DFT results

* SrNi2In2, (001) film, about 10 Å thick (on the ordered crystal's own axes), with Sn for the outermost In: DFT-PBEsol mean nearest-neighbour distance 2.575 Å, thickness between the outermost atoms 8.608 Å, substituent–host nearest-neighbor distance in the film 2.485 Å
* orthorhombic NbPt$_2$ (Immm), (100) surface, 4.2 Å thick film: DFT-r2SCAN mean nearest-neighbour distance 2.666 Å, film thickness (nucleus to nucleus) 2.710 Å, smallest interatomic separation 2.472 Å
* tetragonal CaPdBN (P4/nmm), (100) surface, 16.8 Å thick film: DFT-r2SCAN mean nearest-neighbour distance 1.832 Å, film thickness (nucleus to nucleus) 15.12 Å, smallest interatomic separation 1.328 Å
* hexagonal Mg$_2$RuGa (P6$_3$/mmc), (10$\bar{1}$0) surface, 14.9 Å thick film: DFT-r2SCAN mean nearest-neighbour distance 2.606 Å, film thickness (nucleus to nucleus) 13.48 Å, smallest interatomic separation 2.404 Å